TaNb$_{2}$B$_{2}$ [P4/mbm, #127] / GGA-PBEsol (remark: doubtful: it includes the strain energy of another functional's geometry) / Nb$_{3}$B$_{2}$–Ta$_{3}$B$_{2}$ mixing energy (P4/mbm endmembers as reference): -3.057 meV/atom